Ga7Se10 (space group R32)
functional: r2SCAN+rVV10
energy of formation: -0.69 eV per atom

(210)-oriented cubic LaTiO₃ surface (space group Pm-3m), terminated by a half layer of TiO₂, with LaO beneath
functional: DFT-r2SCAN
tensile surface stress averaged over directions: 0.5 N/m

Cu6SnWS8 (space group F-43m), Al on Sn's site, in the growth that favours it most
functional: r2SCAN with HSE06 band edges
remark: further charges may be stable
formation energy with Fermi level in mid gap: -0.18 eV

Cs₃Pr₂PmS₆ (space group C2/m), praseodymium-site vacancy
functional: r2SCAN+rVV10 with HSE06 band edges
remark: further charges may be stable
emission width at 300 K (electron capture at charge -2): 0.41 eV